Crystal  Space group  Case  Functional  Result
YFeGa  P4/nmm  +2% biaxial strain in the (110) plane, other dimensions held  PET-OMAD-S (machine-learned potential)  E(ε) − E(0) 7.543 meV/atom; mean biaxial stress (tension positive) 3.256 GPa
C<sub>3</sub>S<sub>8</sub>  P-1  at 3 GPa  rVV10  calculated band gap E<sub>g</sub> 1.0 eV